At the r²SCAN level, Fe4Pt9Au3 in P4/mmm shows a volume of 15.1 Å³ per atom.